We ran ωB97X-D3(BJ) on the gas-phase protolysis Cu(dmap)2 + H2O2 → Cu(dmap)(OOH) + Hdmap (Hdmap: 1-dimethylamino-2-propanol, dmap: 1-dimethylamino-2-propoxide) and found that its length of the new copper–oxygen bond in the first reaction product is 1.85 Å, its first-product Mayer bond order for the newly created Cu–O bond is 0.99, its q_Hirshfeld(Cu) in product 1 is 0.58 e, its length of the new hydrogen–oxygen bond in the second reaction product is 0.97 Å and its Mayer bond order (MBO) of the newly formed H–O bond in the second product is 0.96.